Computed values

- the transition state of the gas-phase reaction Si(CH3)2(N(CH3)2)2 + Si(NH2)(OSiH3)3 → Si(CH3)2(NH2)(N(CH3)2) + Si(OSiH3)3(N(CH3)2), singlet path; second reactant: a molecular model of an amino group on oxide; surface modeled: silicon oxynitride: ωB97X-D3(BJ) magnitude of the imaginary vibrational frequency 71 cm⁻¹, net Hirshfeld charge on the first reactant moiety 0.16 e
- activated complex in the gas-phase protolytic reaction between Ti(NH₂)₂Cl₂ and NH₃ that yields Ti(NH₂)₃Cl and HCl, singlet pathway: ωB97X-D3(BJ) magnitude of the imaginary vibrational frequency 53 cm⁻¹, net Hirshfeld charge on the first reactant moiety -0.04 e
- the transition state of the gas-phase protolysis RhCl(PF3)2 + (CH3)2NNH2 → Rh(CH3N(CH3)NH)(PF3)2 + HCl, singlet path: ωB97X-D3(BJ) magnitude of the imaginary vibrational frequency 19 cm⁻¹, net Hirshfeld charge on the first reactant moiety -0.36 e
- transition state of the gas-phase protolysis RuCp2 + CH3CH2OH → Ru(CH3CH2O)Cp + CpH, singlet pathway: ωB97X-D3(BJ) magnitude of the imaginary vibrational frequency 1070 cm⁻¹, net Hirshfeld charge on the first reactant moiety 0.11 e
- activated complex of the gas-phase ligand exchange Ta(CH₃)₃Cl₂ + SiH₃N(CH₃)₂ → Ta(N(CH₃)₂)(CH₃)₃Cl + SiH₃Cl, singlet pathway: ωB97X-D3(BJ) magnitude of the imaginary vibrational frequency 117 cm⁻¹, net Hirshfeld charge on the first reactant moiety 0.00 e
- transition state of the gas-phase reaction Hf(N(CH3)2)3Cp + cyclo[NHSiH2NHSiH2] → Hf(NHSiH2NHSiH2(cyclo[CHCHCHCHCH]))(N(CH3)2)3, singlet path; second reactant: a molecular model of a silazane ring of two Si; surface modeled: silicon nitride: ωB97X-D3(BJ) (remark: another of the model's groups binds in the highest saddle, which may lie too low) magnitude of the imaginary vibrational frequency 73 cm⁻¹, additional inter-reactant Hf–Si bond distance 2.99 Å, Mayer bond order for the additional inter-reactant Hf-Si bond 0.22, additional inter-reactant Hf–H bond distance 2.32 Å, Mayer bond order for the additional inter-reactant Hf-H bond 0.20, additional inter-reactant C–Si bond distance 2.67 Å
- activated complex in the gas-phase protolytic reaction between PtF₆ and HCl that yields PtClF₅ and HF, step 1 of the 2-step triplet mechanism: ωB97X-D3(BJ) magnitude of the imaginary vibrational frequency 203 cm⁻¹, net Hirshfeld charge on the first reactant moiety -0.13 e, net unpaired spin population on the atoms from the first reactant 1.82
- transition state of the gas-phase protolysis Pt(CH3)3Cp + HI → Pt(CH3)2CpI + CH4, singlet pathway, elementary step 1 of 2: ωB97X-D3(BJ) magnitude of the imaginary vibrational frequency 892 cm⁻¹, additional inter-reactant Pt–H bond distance 1.86 Å, Mayer bond order for the additional inter-reactant Pt-H bond 0.19, net Hirshfeld charge on the first reactant moiety 0.46 e
- first transition state in the aqueous cleavage of the Zr-N bond of Zr(OH)3-NH2 (a cluster model of the oxidised surface of a nitride of Zr) by F⁻, 3 further explicit waters, etchant at 1 mol/L, a path on which the metal first binds the new group; at this point: Zr-F forms: B3LYP-D4/C-PCM magnitude of the imaginary vibrational frequency 92 cm⁻¹, bond angle between the attacking and departing groups 65 °
- transition state of the gas-phase abstraction Ti(N(CH3)2)2Cl2 + CH3 → Ti(N(CH3)2)2Cl + CH3Cl, on the S = 1/2 spin surface: ωB97X-D3(BJ) magnitude of the imaginary vibrational frequency 836 cm⁻¹, additional inter-reactant Ti–C bond distance 3.74 Å, Mayer bond order for the additional inter-reactant Ti-C bond 0.20, net Hirshfeld charge on the first reactant moiety -0.07 e, net unpaired spin population on the atoms from the first reactant 0.51
- the transition state of the gas-phase oxidative addition Pt(PF3)3 + CH3CH2I → Pt(C2H5)I(PF3)3, singlet path: ωB97X-D3(BJ) magnitude of the imaginary vibrational frequency 380 cm⁻¹, net Hirshfeld charge on the first reactant moiety -0.01 e